Calculated properties

Compound	Space group	Case	Method	Remark	Result
NbMo5PtAg intermetallic	Pmm2	-	HISS	-	N(E) within ~0.4 eV of E_F 0.690 states/eV per atom
TiTaW2 intermetallic	P-3m1	-	rev-vdW-DF2	-	N(E) within ~0.4 eV of E_F 1.038 states/eV per atom
Zr2O	P-31m	neutral Zr vacancy, 27-atom cell	HSE06	-	N(E) within ~0.4 eV of E_F 0.425 states/eV per atom
Ti3Ga intermetallic	Pm-3n	substitutional Ge impurity at the Ga site, 1 out of 8	LDA	-	N(E) within ~0.4 eV of E_F 1.342 states/eV per atom
Rh3Zn2Al	Cmmm	-	HSE03	-	N(E) within ~0.4 eV of E_F 0.281 states/eV per atom
KU2Se6	Immm	-	BEEF-vdW	-	N(E) within ~0.4 eV of E_F 0.968 states/eV per atom; spin polarization around the Fermi energy 88.66 %; maximum local spin moment 1.929 μB
PtAg3 intermetallic	P-6m2	substitutional Mg impurity at the Ag site (next to 12 Ag), 8.33% Mg doping	HSE06	-	N(E) within ~0.4 eV of E_F 0.337 states/eV per atom
SnPt3SSe7	P3m1	-	MS1	-	N(E) within ~0.4 eV of E_F 0.117 states/eV per atom
TiNb3Co8	P3m1	-	r2SCAN+rVV10	doubtful	N(E) within ~0.4 eV of E_F 1.208 states/eV per atom; spin polarization around the Fermi energy -21.08 %; maximum local spin moment 1.784 μB
Ag9ZnAl2 intermetallic	P4/mmm	substitutional Pt impurity at the Ag site (site 3 of 4), 1 out of 18	r2SCAN+SOC	-	N(E) within ~0.4 eV of E_F 0.294 states/eV per atom
Pt3Pd3GeSi2	P3	neutral Pd vacancy, 27-atom cell	BEEF-vdW	-	N(E) within ~0.4 eV of E_F 0.235 states/eV per atom
titanium tantalum niobium carbide (Ti3Ta4NbC4)	P3m1	-	HSE06	-	N(E) within ~0.4 eV of E_F 0.448 states/eV per atom